| Formula | Symmetry | System | Theory | Remark | Result |
|---|---|---|---|---|---|
| monoclinic copper molybdate | C2/c | - | a test of r2SCAN+U's magnetic order (no splitting calculated) | not an altermagnet | mean altermagnetic spin-splitting energy calculated with the HSE06 hybrid functional 0.000 eV |
| Ag3Mn(NO3)F6 | P1 | (101) surface | r²SCAN | may be polar | surface energy σ 0.3 J m⁻² |